DFT results

The reaction O-SiH2I* + OH → O-SiH2(OH)* + I (ligand's substitution by a radical; following O-H* + SiH2I2 → O-SiH2I* + HI; the grafted Si is bonded to one O of the surface) on α-cristobalite SiO2(101) with single silanols (one OH per surface Si) at 4.9 per nm² (1.63 nm² simulation cell) was studied in r2SCAN+rVV10 (remark: not checked against measurements; no saddle was found), where its activation barrier (from the start of the path) equals 0.00 eV and its overall barrier (largest rise from any state to a later one, desorption included) equals 0.24 eV.